amorphous SiO₂ with 4.1×10¹⁴ OH/cm², butyl(dimethylamino)dimethylsilane adsorbed, 1.45 nm² supercell by r2SCAN+rVV10 (remark: not checked against measurements; one patch of a glass that a learned potential made; the slab has a lower form) => ΔE_ads for the molecularly adsorbed state (negative = stable) -1.21 eV
pristine W(110), bis(diethylamino)silane adsorbed on a full inhibitor layer of aniline (bound by aniline → C6H6N* + ½ H2; 2.0 per nm²), 1.48 nm² supercell by optB88-vdW//r2SCAN+rVV10 (remark: not checked against measurements) => ΔE_ads for the molecularly adsorbed state (negative = stable) -1.76 eV
a-Si₃N₄ with 4.3 NH₂/nm² and 4.3 NH/nm², (cyclopentadienyl)trimethoxohafnium adsorbed on a full inhibitor layer of acetic acid (bound by AcOH + NH2* → C2H3O2* + NH3; 4.3 per nm²), 1.16 nm² supercell by r2SCAN+rVV10 (remark: not checked against measurements; one patch of a glass that a learned potential made; the slab has a lower form) => ΔE_ads for the molecularly adsorbed state (negative = stable) -0.83 eV
pristine Ru(0001), HfCl4 adsorbed on a full inhibitor layer of pivalic acid (bound by tBuCOOH → C5H9O2* + ½ H2; 3.8 per nm²), 1.57 nm² supercell by optB88-vdW//r2SCAN+rVV10 (remark: not checked against measurements) => ΔE_ads for the molecularly adsorbed state (negative = stable) -0.68 eV